{"formula": "GaAs", "sg": "F-43m", "case": "Cr on Ga's site at the As core of the perfect 60° dislocation, Burgers vector 1/2⟨110⟩, line along ⟨110⟩, glide plane (111), core structure: glide set, with a 5/7 ring and a single period, one defect per 16.0 Å of line", "xc": "r2SCAN", "remark": "not checked against measurements", "charge transition level ε(+1/0) in the bulk, relative to the VBM [eV]": 0.17, "charge transition level ε(0/-1) in the bulk, relative to the VBM [eV]": 0.65}
{"formula": "SiC", "sg": "P63mc", "case": "interstitial F at the Si core of the basal 30° Shockley partial, 4H polytype, Burgers vector 1/3⟨1-100⟩, line along ⟨11-20⟩, glide plane (0001), core structure: glide set, with its core atoms paired along the line, one defect per 12.3 Å of line", "xc": "r2SCAN", "remark": "not checked against measurements", "+1/0 charge-state transition energy at the dislocation core, referenced to the bulk valence band edge [eV]": 1.41, "charge transition level ε(+1/-1) in the bulk, relative to the VBM [eV]": 0.52}